DFT results

| Crystal | System | Functional | Remark | Result |
|---|---|---|---|---|
| the aqueous cleavage of the Ti-O bond of TiF3-OSi(OH)3 (a cluster model of a silicate of Ti) by OH⁻ | 3 further explicit waters, etchant at 1 mol/L, hydrolysis | r2SCAN-D4/SMD//B3LYP-D4 | this method missed its lab check; includes the metal's uptake of water; the metal may hold too few waters; forms with a further bridge, which can be much lower, were left out | free energy of the pre-reaction complex with respect to the isolated reactants at 25 °C -108.1 kJ/mol; relative Gibbs free energy of the Ti–O cleavage TS at 25 °C (separated reactants = 0) -78.1 kJ/mol; free energy of the product complex with respect to the isolated reactants at 25 °C -94.2 kJ/mol |
| Si-O bond-breaking step in wet etching of SiO$_2$ (modeled by the Si(OH)$_3$-OSi(OSiH$_3$)$_3$ cluster) by liquid water | 3 additional explicit water molecules, pure water, associative mechanism | ωB97M-V/C-PCM//B3LYP-D4 | this method missed its lab check | free energy of the pre-reaction complex with respect to the isolated reactants at 25 °C 13.2 kJ/mol; ΔG for forming the first intermediate, an adduct, from the separate reactants at 25 °C 49.5 kJ/mol; second-intermediate free energy referenced to the free reactants (adduct, 25 °C) 85.4 kJ/mol; relative Gibbs energy of the third transition state (hydrogen transfer, 25 °C, separated reactants = 0) 79.1 kJ/mol; ΔG(INT3, adduct) vs. separated reactants at 25 °C 73.8 kJ/mol; free energy of the product complex with respect to the isolated reactants at 25 °C 29.4 kJ/mol |
| the aqueous cleavage of the Si-C bond of Si(OH)3-CH3 (a cluster model of a low-k organosilicate) by HF2⁻ | no further explicit waters, etchant at 1 mol/L, associative path | PBE0-D3(BJ)/SMD//B3LYP-D4 | this method missed its lab check; with so few waters the separated reactants lie too high, so the etchant seems too reactive | free energy of the pre-reaction complex with respect to the isolated reactants at 25 °C -6.5 kJ/mol; ΔG$_{TS1}$ relative to the sum of the isolated reactants (Si–F bond making, T = 25 °C) 60.3 kJ/mol; relative Gibbs energy of the intermediate adduct (25 °C, separated reactants taken as zero) 33.4 kJ/mol; Gibbs free energy of TS2 (Si–C bond cleavage with H transfer) relative to the separated reactants at 25 °C 140.2 kJ/mol; free energy of the product complex with respect to the isolated reactants at 25 °C -96.9 kJ/mol |
| aqueous cleavage of the Ge-Ge bond of GeH2-Ge on an edge of a ten-atom cage cut from germanium and capped with H, as on a (100) face (a cluster model of germanium) by water | 3 additional explicit water molecules, pure water, direct pathway without an adduct | r2SCAN-D4/SMD//B3LYP-D4 | this method missed its lab check | free energy of the pre-reaction complex with respect to the isolated reactants at 25 °C 16.9 kJ/mol; ΔG(INT1) relative to the separated reactants, bond broken with a new group on the center, 25 °C 142.0 kJ/mol; relative Gibbs energy ΔG of INT2 (bond cleaved, incoming group bound to the central atom, 25 °C, separated reactants as zero) 137.6 kJ/mol; relative Gibbs energy of the third transition state (hydrogen transfer, 25 °C, separated reactants = 0) 134.7 kJ/mol; free energy of the product complex with respect to the isolated reactants at 25 °C 53.9 kJ/mol |
| reaction in which HCl cleaves the Ge–N bond of GeF$_3$-NHGe(OH)$_3$, a model fragment of an oxidised germanium nitride surface, in an aqueous medium | associative mechanism, 3 additional explicit waters, preformed etchant complex at 1 mol/L | ωB97M-V/C-PCM//B3LYP-D4 | this method missed its lab check | free energy of the pre-reaction complex with respect to the isolated reactants at 25 °C 28.0 kJ/mol; ΔG for forming the first intermediate, an adduct, from the separate reactants at 25 °C -16.2 kJ/mol; G$_{rel}$ of the 2nd TS (H transfer, 25 °C, reference: reactants at infinite separation) -3.0 kJ/mol; second-intermediate free energy referenced to the free reactants (adduct, 25 °C) -19.8 kJ/mol; Gibbs energy ΔG of transition state 3 (germanium–oxygen bond formation) at 25 °C with respect to the reactants at infinite separation -18.0 kJ/mol; ΔG(INT3, adduct) vs. separated reactants at 25 °C -70.5 kJ/mol |
| aqueous Si(CH$_3$)$_3$-NHSiH$_3$ + H$_3$PO$_4$ + H$_3$O⁺ reaction (Si–N cleavage, SiCN cluster model) | direct mechanism with no adduct intermediate, 3 additional explicit waters, preformed etchant complex at 1 mol/L | LC-ωPBE-D3(BJ)/SMD//B3LYP-D4 | this method missed its lab check | free energy of the pre-reaction complex with respect to the isolated reactants at 25 °C -12.1 kJ/mol; transition-state free energy relative to infinitely separated reactants at 25 °C (Si–O bond forms as Si–N bond breaks, with H transfer) 20.2 kJ/mol; free energy of the product complex with respect to the isolated reactants at 25 °C -64.1 kJ/mol |
| HF-mediated oxidation of the Si-Si linkage of cluster Si(SiH$_3$)$_2$F-SiH$_3$ (silicon model) by peracetic acid in H2O | 3 additional explicit water molecules, 1 M preassociated etchant, stepwise oxidation | LC-ωPBE-D3(BJ)/SMD//B3LYP-D4 | this method missed its lab check | free energy of the pre-reaction complex with respect to the isolated reactants at 25 °C 18.8 kJ/mol; relative Gibbs energy of the intermediate adduct (25 °C, separated reactants taken as zero) 41.2 kJ/mol; ΔG(isolated reactants → TS2) at 25 °C (Si-O formation, Si-Si and O-O cleavage and 3 H transfers in TS2) 99.7 kJ/mol; free energy of the product complex with respect to the isolated reactants at 25 °C -497.2 kJ/mol |
| the aqueous cleavage of the Sn-O bond of SnF3-OSi(OH)3 (a cluster model of a silicate of Sn) by HCl | 3 further explicit waters, etchant at 1 mol/L, its parts already together, a path on which the metal first binds the new group | PBE0-D3(BJ)/SMD//B3LYP-D4 | this method missed its lab check; includes the metal's uptake of water; the metal may hold too few waters; forms with a further bridge, which can be much lower, were left out | free energy of the pre-reaction complex with respect to the isolated reactants at 25 °C -92.7 kJ/mol; ΔG$_{TS1}$ relative to the sum of the isolated reactants (Sn–Cl bond making, T = 25 °C) -47.1 kJ/mol; ΔG for forming the first intermediate, with the bond unbroken and a new non-water ligand on the metal, from the separate reactants at 25 °C -127.2 kJ/mol; G$_{rel}$ of the 2nd TS (H transfer, 25 °C, reference: reactants at infinite separation) -124.0 kJ/mol; Gibbs free energy of the second intermediate (bond intact, new non-water ligand on the metal) relative to the separated reactants at 25 °C -124.9 kJ/mol; Gibbs free energy of TS3 (Sn-O bond cleavage) relative to the separated reactants at 25 °C -73.3 kJ/mol |
| the aqueous cleavage of the Ge-H bond of Ge(SiH3)3-H (a cluster model of SiGe) by OH⁻ with N(CH3)4⁺ | 3 further explicit waters, etchant at 1 mol/L, its parts already together, direct path with no adduct | r2SCAN-D4/SMD//B3LYP-D4 | this method missed its lab check | free energy of the pre-reaction complex with respect to the isolated reactants at 25 °C 32.0 kJ/mol; G$_{rel}$ of the intermediate after bond scission and attachment of a new group to the center (25 °C, reference: separated reactants) 109.5 kJ/mol; free energy of the product complex with respect to the isolated reactants at 25 °C 17.6 kJ/mol |
| the aqueous oxidation of the Si-H bond of SiH(SiH3)F-H (a cluster model of silicon) by H2O2 | 3 further explicit waters, etchant at 1 mol/L, multistep oxidation | ωB97M-V/C-PCM//B3LYP-D4 | this method missed its lab check | free energy of the pre-reaction complex with respect to the isolated reactants at 25 °C 23.0 kJ/mol; relative Gibbs energy of the intermediate adduct (25 °C, separated reactants taken as zero) 52.8 kJ/mol; ΔG(TS2) vs. separated reactants (O–H formation, Si–H and O–O scission, H transfer, 25 °C) 120.8 kJ/mol; free energy of the product complex with respect to the isolated reactants at 25 °C -421.5 kJ/mol |
| Si-H bond scission in SiH(NH$_2$)$_2$-H by HF$_2$⁻ in aqueous solution, as a model of hydrogen-rich nitride or polysilazane | microsolvated by 3 extra waters, 1 mol/L etchant, associative route | ωB97M-V/C-PCM//B3LYP-D4 | this method missed its lab check | free energy of the pre-reaction complex with respect to the isolated reactants at 25 °C 41.7 kJ/mol; ΔG$_{TS1}$ relative to the sum of the isolated reactants (Si–F bond making, T = 25 °C) 51.2 kJ/mol; ΔG for forming the first intermediate, an adduct, from the separate reactants at 25 °C -15.2 kJ/mol; relative Gibbs energy of TS2 at 25 °C (forming Si–O bond, 2 H transfers, separated reactants = 0) 42.6 kJ/mol; second-intermediate free energy referenced to the free reactants (adduct, 25 °C) -36.3 kJ/mol; Gibbs free energy of TS3 (Si-H bond cleavage) relative to the separated reactants at 25 °C 53.4 kJ/mol |
| reaction of NH$_3$ with WO$_2$(OH)–OWO$_2$OH (model compound for WO$_3$) that cleaves the W–O linkage in aqueous solution | plus 3 explicit H2O, etchant conc. 1 M, route beginning with attachment of the incoming group to the metal | ωB97M-V/C-PCM//B3LYP-D4 | this method missed its lab check; includes the metal's uptake of water; the metal may hold too few waters; forms with a further bridge, which can be much lower, were left out | free energy of the pre-reaction complex with respect to the isolated reactants at 25 °C -95.1 kJ/mol; ΔG$_{TS1}$ relative to the sum of the isolated reactants (W–N bond making, T = 25 °C) -41.9 kJ/mol; relative free energy of the pre-cleavage intermediate carrying a new non-aqua ligand on the metal (25 °C, sum of isolated reactants set to zero) -96.6 kJ/mol; Gibbs energy at 25 °C of the second transition state, where the tungsten–oxygen bond breaks, referenced to infinitely separated reactants -64.0 kJ/mol; free energy of the product complex with respect to the isolated reactants at 25 °C -75.5 kJ/mol |
| HF-mediated oxidation of the Si-Si linkage of cluster SiH(SiH$_3$)(OH)-SiH$_3$ (silicon model) by peracetic acid in H2O | 3 additional explicit water molecules, 1 M preassociated etchant, stepwise oxidation | PBE0-D3(BJ)/SMD//B3LYP-D4 | this method missed its lab check | free energy of the pre-reaction complex with respect to the isolated reactants at 25 °C 11.5 kJ/mol; free energy of TS1 (Si–O formation with H transfer) relative to the isolated reactants at 25 °C 55.3 kJ/mol; relative Gibbs energy of the intermediate adduct (25 °C, separated reactants taken as zero) 52.9 kJ/mol; second transition-state free energy at 25 °C for silicon–oxygen bond formation with hydrogen transfer and cleavage of the Si–Si and O–O bonds, referenced to infinitely separated reactants 71.4 kJ/mol; free energy of the product complex with respect to the isolated reactants at 25 °C -493.9 kJ/mol |
| wet-etch step in which aqueous F⁻ breaks the Si-O bond of the SiO$_2$ cluster model Si(OH)$_2$F-OSiH$_3$ | microsolvated by 2 extra waters, 1 mol/L etchant, associative route | PBE0-D3(BJ)/SMD//B3LYP-D4 | this method missed its lab check | free energy of the pre-reaction complex with respect to the isolated reactants at 25 °C -7.4 kJ/mol; ΔG$_{TS1}$ relative to the sum of the isolated reactants (Si–F bond making, T = 25 °C) 9.7 kJ/mol; relative Gibbs energy of the intermediate adduct (25 °C, separated reactants taken as zero) -8.6 kJ/mol; Gibbs energy at 25 °C of the second transition state, where the silicon–oxygen bond breaks, referenced to infinitely separated reactants 40.2 kJ/mol; free energy of the product complex with respect to the isolated reactants at 25 °C 0.9 kJ/mol |
| aqueous-phase Si–F hydrolysis of Si(OH)$_3$-F by H2O | in water alone, 1 additional explicit solvent water, associative mechanism | PBE0-D3(BJ)/SMD//B3LYP-D4 | this method missed its lab check | free energy of the pre-reaction complex with respect to the isolated reactants at 25 °C 5.1 kJ/mol; relative Gibbs energy of the intermediate adduct (25 °C, separated reactants taken as zero) 37.5 kJ/mol; free energy at 25 °C of the transition state TS2 for Si–F cleavage with 2-fold H transfer relative to the reactants at infinite separation 95.1 kJ/mol; free energy of the product complex with respect to the isolated reactants at 25 °C 30.7 kJ/mol |
| reaction in water of the OH⁻ anion with the silicon nitride model compound Si(NH$_2$)$_2$(OH)-NHSiH$_3$ to break the Si–N bond | microsolvated by 2 extra waters, 1 mol/L etchant, associative route | PBE0-D3(BJ)/SMD//B3LYP-D4 | this method missed its lab check | free energy of the pre-reaction complex with respect to the isolated reactants at 25 °C -8.0 kJ/mol; free energy of TS1 (Si–O formation with H transfer) relative to the isolated reactants at 25 °C 59.7 kJ/mol; relative Gibbs energy of the intermediate adduct (25 °C, separated reactants taken as zero) 20.9 kJ/mol; free energy at 25 °C of the transition state TS2 for Si–N cleavage with 2-fold H transfer relative to the reactants at infinite separation 48.0 kJ/mol; free energy of the product complex with respect to the isolated reactants at 25 °C -30.6 kJ/mol |